DFT results

According to r2SCAN+rVV10, Li2NpSnBr8 in P-1 has a saturation magnetization of 0.094 T.